Ti2Sn3S5Se5 [Cm], +4.5% biaxial strain in the (001) plane, other dimensions held by r2SCAN+D3(BJ) → E_strain 40.16 meV per atom, average in-plane stress (tensile positive) 5.682 GPa
SiSe2 [P-3m1], +2.25% biaxial strain in the (0001) plane by rVV10 → E_strain 10.84 meV per atom, average in-plane stress (tensile positive) 3.345 GPa
CuHg2InS4 [Cm], -1.2% biaxial strain in the (100) plane by PET-OMat-S+D3(BJ) (machine-learned potential) → E_strain 2.020 meV per atom, average in-plane stress (tensile positive) -1.165 GPa
AgInGa5 [P4/mmm], +1.2% biaxial strain in the (110) plane by DFT (r2SCAN) (remark: doubtful) → E_strain -1.050 meV per atom
Sr2Fe2O5 [Pbcm], +0.8% uniaxial strain along [010] by SevenNet-0 (machine-learned potential) → E_strain 0.303 meV per atom, uniaxial stress (tension positive) 0.885 GPa
Cd6S5Te [R3], -0.5% uniaxial strain along [1-100] by Stillinger-Weber (force field) → E_strain 0.204 meV per atom, uniaxial stress (tension positive) -0.469 GPa
Ba2Pd6GaAs [R-3m], -1.5% uniaxial strain along [0001], other dimensions held by MACE-MPA-0 (machine-learned potential) → E_strain 1.277 meV per atom, uniaxial stress (tension positive) -1.222 GPa
Ca3GeO [Imma], -1% uniaxial strain along [100] by r2SCAN+D3(BJ)-ATM → E_strain 0.854 meV per atom, uniaxial stress (tension positive) -1.338 GPa
MnCo5Tl6 [Cmmm], +2% biaxial strain in the (001) plane by MACE-MPA-0 (machine-learned potential) → E_strain 2.999 meV per atom, average in-plane stress (tensile positive) 1.416 GPa
ordered W0.5Mo0.5S0.5Se1.5 [Pm], +1.6% uniaxial strain along [010], other dimensions held by MACE-MPA-0+D3(BJ) (machine-learned potential) → E_strain 3.233 meV per atom, uniaxial stress (tension positive) 3.175 GPa
Au5Zn3 [P4/mmm], +1.5% biaxial strain in the (001) plane, other dimensions held by PET-MAD-S 1.6 (machine-learned potential) → E_strain 4.919 meV per atom, average in-plane stress (tensile positive) 3.121 GPa
PbGe3Si14C2 [Pm], +2% biaxial strain in the (100) plane, other dimensions held by DFT (PBEsol) → E_strain 10.11 meV per atom, average in-plane stress (tensile positive) 4.119 GPa
SrGaSiH [P3m1], -2.4% biaxial strain in the (10-10) plane by PBEsol+D3 → E_strain 7.798 meV per atom, average in-plane stress (tensile positive) -3.028 GPa
ordered AgSn0.5Si0.5Te2 [P1], +1.5% uniaxial strain along [010] by DFT (PBEsol) → E_strain 0.382 meV per atom, uniaxial stress (tension positive) 0.273 GPa
gallium vanadate [Cmcm], -1.5% uniaxial strain along [100] by DFT (r2SCAN) → E_strain 1.804 meV per atom, uniaxial stress (tension positive) -3.253 GPa
Zr3O [P6322], +1% biaxial strain in the (0001) plane, other dimensions held by SevenNet-l3i5 (machine-learned potential) → E_strain 2.631 meV per atom, average in-plane stress (tensile positive) 2.299 GPa